r²SCAN+rVV10 gives NaAg2YBr6 (No. 146) a computed band gap of 2.8 eV.
hybrid DFT (HSE06) gives AgInHfTe3 (Cmcm) a computed band gap of 0.4 eV.
hybrid DFT (HSE06) gives TiPdSi (No. 11) a computed band gap of 0.0 eV.
hybrid DFT (HSE06) gives FeP2O7 (No. 4) a computed band gap of 0.6 eV.
hybrid DFT (HSE06) predicts that NaBiZn2F8 (Cmmm) has a computed band gap of 5.8 eV.
hybrid DFT (HSE06) predicts that Rb3Ce2BiTe6 (C2/m) has a computed band gap of 2.7 eV.
r²SCAN+U gives Na4NiPoO6 (No. 2) a computed band gap of 1.4 eV.
DFT (r2SCAN) predicts that Sr2LaNp3N8 (Cm) has a computed band gap of 0.0 eV.
hybrid DFT (HSE06) predicts that RbCu2PuBr6 (No. 148) has a computed band gap of 2.9 eV.
DFT (r2SCAN) gives Ba6PtAu2Zn (No. 146) a computed band gap of 0.0 eV.
DFT (r2SCAN) gives BaAu2F8 (I422) a computed band gap of 2.9 eV.
DFT (r2SCAN) predicts that ZrPdCuAl (F-43m) has a computed band gap of 0.0 eV.